Q: What does r2SCAN give for the IrBO3(0001) surface (space group P6322, #182)?
A: The work function is 6.04 eV.

Q: What does PBEsol, for the best-conducting or the mean polarisation give for ScW2C3 (space group P63/mmc, #194) (wavelength: 633, thickness: 10) (remark: above a zero of ε1 at 1.26 eV that is too damped to count)?
A: The energy of the lowest plasmon for the best-conducting or the mean polarisation is 22.91 eV.